Computed values

r2SCAN+rVV10 predicts that C13H12N4O2S2 (space group P-1, no. 2) has a 2p orbital population per C atom (occupied states) of 2.7, a band center ε_2p − E_VBM of occupied C states of -5.21 eV, a 1s orbital population per H atom (occupied states) of 0.7, a band center ε_1s − E_VBM of occupied H states of -5.50 eV, a 2p orbital population per O atom (occupied states) of 4.1 and a band center ε_2p − E_VBM of occupied O states of -5.22 eV.

r²SCAN gives Cu3K2S5U (space group Cmcm, no. 63) an absolute value of the spin moment μS at the U site (SOC included) of 1.38 Bohr magnetons.

HSE gives KTl3F6 (space group P21/c) a computed direct band gap of 4.30 eV, a computed fundamental gap including spin–orbit effects of 4.26 eV and a computed direct band gap with SOC of 4.26 eV.

r²SCAN gives WCo7 (space group Fm-3m) a magnetization of 1.16 T and an electron spin polarisation at εF of -61 %.

r²SCAN gives K3S8Sc3Ti (space group R-3m, no. 166) a principal component of the electric field gradient at the potassium site of -2.85 ×10²¹ V/m², an asymmetry parameter of the electric field gradient at K of 0.36, a magnitude of CQ(K) of 4.15 MHz, a highest nuclear quadrupole resonance frequency of potassium of 2.12 MHz, a principal component of the electric field gradient at the scandium site of 0.64 ×10²¹ V/m² and an asymmetry parameter of the electric field gradient at Sc of 0.78.

r²SCAN gives YVNi2Sn2 (space group Pmn21) an electron effective mass mn* (density of states) of 2.3 m_e, an effective density of states in the conduction band at 300 K of 8.6e+19 per cm³, an energy distance from the lowest conduction band to the next of 0.00 eV, a hole effective mass mh* of 1.5 m_e, a density-of-states mass md* for holes of 2.4 m_e and a valence band effective density of states Nv at 300 K of 9.1e+19 per cm³.

r²SCAN gives VAuGa (space group P21/m) a bulk resistivity times mean free path along the axis where the product is largest of 45.6 ×10⁻¹⁶ Ω m².

r²SCAN gives AgPuO4 (space group Cmmm) a N(EF) with SOC of 0.12 per eV per atom.